Calculated properties

sodium azide (NaN3) (C2/m, #12), at 3 GPa by GLLB-SC => direction-averaged hole mass mh (harmonic mean) 1.978 m_e
Ta4Ge3C (Pm, #6) by PET-OMAD-S (machine-learned potential) => volume per atom 16 Å³/atom
Mo4S4SeTe3 (Pm, #6) by r²SCAN (remark: doubtful: it includes the strain energy of another functional's geometry) => E_f -0.7 eV atom⁻¹
ordered In0.8Al0.2N (C2/m, #12), +2% biaxial strain in the (001) plane by MACE-MPA-0+D3(BJ) (machine-learned potential) => E_strained − E_unstrained 10.12 meV atom⁻¹, mean in-plane stress σ∥ (positive = tensile) 6.588 GPa
Co2PtNi2 (R-3m, #166), -0.8% biaxial strain in the (0001) plane by GGA-PBEsol => volume per atom 12 Å³/atom
CaGa2GeO6 (R-3, #148), at 3 GPa by r²SCAN (remark: doubtful) => direction-averaged hole mass mh (harmonic mean) 1.626 m_e
Ba2Al4AsP3 (P2_1, #4) by GGA-PBE => me* 0.51 m_e
Ag5NiSn2 (Pmm2, #25) by r²SCAN => density of states within about 0.2 eV of the Fermi energy 0.341 states/eV per atom
Na4CuPdF8 (P-1, #2), -1.2% biaxial strain in the (001) plane by HSE => calculated energy band gap 3.4 eV
BiSbTe3, 2D sheet, -1% biaxial strain in its plane by PBEsol+D3(BJ) => E_vac − E_CBM 4.0 eV
Y3Fe3Bi4 (Fdd2, #43) by GGA-PBE => net magnetization 0.0 μB per atom
ordered InSe0.75S0.25 (P-3m1, #164), P-3m1 order with 17% unlike pairs by r2SCAN+D3(BJ) => calculated energy band gap 0.9 eV
Pb2HfTiO6 (P4/mmm, #123) by r2SCAN+rVV10 => lowest ω_opt(Γ) (< 0 if imaginary) -167.2 1/cm
AlPN2 (C2/m, #12) by DFT-LDA => volume per atom 12 Å³/atom
Sc2AgAl (F-43m, #216) by GGA-PBE => orientation-averaged ρλ product 21.94 10⁻¹⁶ Ω m²
BaAl2ZrO6 (R32, #155), at 8 GPa by GGA-PBE => lattice parameter a 5.331 Å, cell parameter along the c axis 13.06 Å, ρ_calc 5.869 g/cm³, average nearest-neighbor distance 1.989 Å, shortest Ba–X distance (X in the first shell) 2.486 Å, longest Ba–neighbour distance in the first coordination sphere 2.845 Å